Computed values

Within PBE+D3(BJ), a sheet of ZrSnS2Se2 (space group Pm) (2 layers) is found to have a density of states within about 0.2 eV of the Fermi level of 0.170 states/eV per atom. Within PW91, the (0001) surface of alpha-Ti (space group P63/mmc) (18.6 Å film) is found to have a density of states within about 0.2 eV of the Fermi level of 1.404 states/eV per atom.